First-principles data

When TaCrSi in Pnma is calculated with r2SCAN, the net magnetic moment μ is 0.0 Bohr magnetons per atom. When ZnIn2Te2Se2 in C2 is calculated with r2SCAN+rVV10, the pressure derivative of the band gap is 24.0 meV/GPa, the calculated derivative of the band gap with respect to ln V is -0.82 eV, the calculated direct band gap deformation potential ∂Eg,dir/∂ln V is -0.82 eV and the bulk modulus of elasticity is 34.1 GPa. We ran r2SCAN on Ca2NpTcN5 in Cmc2_1 and found that its electron DOS effective mass is 5.4 m₀, its 300 K effective density of conduction-band states NC is 3.1e+20 cm⁻³, its energy of the next same-spin conduction band above the lowest conduction band is 0.00 eV, its hole eff. mass is 2.3 m₀, its hole DOS effective mass is 4.2 m₀ and its effective density of states in the valence band at room temperature is 2.2e+20 cm⁻³. When Ag2Zn5Al in Pbam is calculated with r2SCAN, the colour parameter L* is 94, the CIE a* is -1, the CIE 1976 b* coordinate is 5 and the CIELAB chroma is 5. When Sr3Pd4Sn2 in C2/m is calculated with r2SCAN, the number of electrons in occupied 4d states per Pd atom is 9.5, the mean energy of the filled palladium 4d states measured from the Fermi level is -2.89 eV, the number of electrons in occupied 5s states per Sn atom is 1.5, the mean energy of the filled tin 5s states measured from the Fermi level is -7.54 eV, the number of electrons in occupied 5p states per Sn atom is 3.3 and the mean energy of the filled tin 5p states measured from the Fermi level is -2.50 eV. When Ni2O(SO4) in I4_1/amd is calculated with r2SCAN+U, the E(VB) − E(VB−1) in the spin channel of the valence-band maximum is 0.29 eV. We ran HSE06 on BaSrCu2Se2F2 in P4mm and found that its calculated VBM–CBM gap is 2.5 eV. We ran r2SCAN+U on SrCuCoF6 in C2 and found that its average Bader volume per Sr atom is 17.7 Å^3, its average Bader volume per Cu atom is 9.0 Å^3, its average Bader volume per Co atom is 9.2 Å^3 and its average Bader volume per F atom is 15.3 Å^3. We ran r2SCAN on Ca3Cu3(AsO4)4 in P2_1/c and found that its formation energy relative to the convex hull is 7 meV/atom, its cohesion energy is 4.68 eV per atom and its ρ is 4.19 g/cc. We ran r2SCAN on Sc4Rh2PdAg in R-3m and found that its absorption cross section per unit volume of a small sphere in water from 400 to 700 nm is 25 μm²/μm³ and its absorption cross section per unit volume of a small sphere in water from 700 to 1350 nm is 7.3 μm²/μm³. We ran r2SCAN on Hf3Au4Si2 in P-62m and found that its reflectance at 450 nm is 56 %, its reflectance at 550 nm is 49 %, its reflectance at 633 nm is 48 % and its reflectance at 650 nm is 48 %. We ran r2SCAN on Li4BaAg2 in P4_2/mnm and found that its real permittivity ε′ at 633 nm is -11 and its ε″(633 nm) is 5.3. When NbNi6In in P4/mmm is calculated with r2SCAN, the main component Vzz of the EFG tensor at Nb is 1.91 ×10²¹ V/m², the asymmetry parameter η of the Nb EFG tensor is 0.00, the magnitude of CQ(Nb) is 14.8 MHz, the highest NQR transition frequency for Nb is 2.47 MHz, the main component Vzz of the EFG tensor at In is 1.03 ×10²¹ V/m² and the asymmetry parameter η of the In EFG tensor is 0.00. When LaPS in Pnma is calculated with r2SCAN, the average Bader charge of La is 1.83 e, the average Bader charge of P is -0.55 e and the average Bader charge of S is -1.28 e. We ran r2SCAN on ZrNb5C5 in C2/m and found that its resistivity–mean free path product along the worst axis is 22.9 ×10⁻¹⁶ Ω m². When Cu2NiAl in P4/mmm is calculated with r2SCAN, the C11 is 205 GPa, the C12 is 172 GPa, the C13 is 136 GPa, the C33 is 224 GPa, the C44 is 93.9 GPa and the C66 is 124 GPa.